PBE predicts that a neutral Sc-on-Cu antisite in ScCu2InO4 (P-3m1) (under -1% of biaxial strain in the (0001) plane, 32-atom cell, from the pure elements) has a defect formation energy of -1.49 eV.
PBE predicts that a neutral Co antisite on the Hg site (CoHg) in Y3Hf3CoHg2 (Amm2) (27-atom supercell, referenced to the pure elements) (remark: doubtful: it includes the strain energy of another functional's geometry) has a defect formation energy of 0.37 eV.
PBE gives a neutral Mo antisite on the Ti site (MoTi) in TiMoC (P3m1) (27-atom supercell, referenced to the pure elements) a defect formation energy of 0.78 eV.
SevenNet-l3i5 (machine-learned potential) gives a neutral Ge vacancy (site 2 of 3) in SiGe7 (R3m) (under +1.6% of biaxial strain in the (111) plane, 32-atom cell, Si-rich) a defect formation energy of 1.87 eV.